First-principles data

HgC₄N₂H₄Br₂ (space group C2/m); GW (G0W0 from r2SCAN); calculated largest gap near E_F 4.399 eV; calculated E_LUMO − E_HOMO 4.399 eV
MoMgN₂ (space group P6₃/mmc); r2SCAN50; calculated largest gap near E_F 3.523 eV; calculated E_LUMO − E_HOMO 3.523 eV
NiBa₄SbO₈ (space group P2/m), Lu dopant on a Ba site (site 2 of 2), sublattice concentration 1/8; HSE06; calculated largest gap near E_F 2.467 eV; calculated E_LUMO − E_HOMO 0.000 eV; total spin moment m_s of the cell 3 Bohr magnetons; highest spin magnetic moment among all atomic sites 1.522 Bohr magnetons
MgBi4O8 (space group P-1); HSE06; calculated largest gap near E_F 1.712 eV; calculated E_LUMO − E_HOMO 1.712 eV
B₅N₃P₂ (space group R3m), neutral P-on-N antisite defect (site 1 of 3), 40 atoms per supercell; HSE06; calculated largest gap near E_F 0.778 eV; calculated E_LUMO − E_HOMO 0.778 eV
ordered GaP₀.₇₅As₀.₂₅ (space group P222₁), neutral Ga vacancy (next to 1 As and 3 P), 32 atoms per supercell; HSE06; calculated largest gap near E_F 1.500 eV; calculated E_LUMO − E_HOMO 0.000 eV; vs experiment: GaP0.75As0.25 (alloy, F-43m): band gap = 2.12 eV (300 K, indirect, single-crystal epitaxial film, optical measurement)
Y3Sc4AlN8 (space group P2), neutral Al-on-Sc antisite (site 4 of 4), 32-atom cell; GW (G0W0 from r2SCAN); calculated largest gap near E_F 1.117 eV; calculated E_LUMO − E_HOMO 1.117 eV
La₂BaO₄ (space group Cmcm), neutral La-on-Ba antisite defect, 28 atoms per supercell; r2SCAN+D3(BJ); calculated largest gap near E_F 2.904 eV; calculated E_LUMO − E_HOMO 0.000 eV
SrBi2O6 (space group P-31m), V substituting for Bi, 1 in 6; DD-PBE0; calculated largest gap near E_F 3.508 eV; calculated E_LUMO − E_HOMO 3.508 eV; vs experiment: undoped SrBi2O6 (P-31m): optical gap = 2.0 eV (diffuse reflectance)
Bi2Se3O10 (space group C2/c), As substituting for Se (3-fold site), 1 in 6; r2SCAN+D3(BJ)-ATM; calculated largest gap near E_F 2.407 eV; calculated E_LUMO − E_HOMO 1.187 eV
TaPO₅ (space group P4/nmm); DD-RSH-CAM; calculated largest gap near E_F 7.235 eV; calculated E_LUMO − E_HOMO 7.235 eV
Sr2NbN3 (space group C2/c), Ir substituting for Nb, 1 in 4; r2SCAN; calculated largest gap near E_F 0.678 eV; calculated E_LUMO − E_HOMO 0.678 eV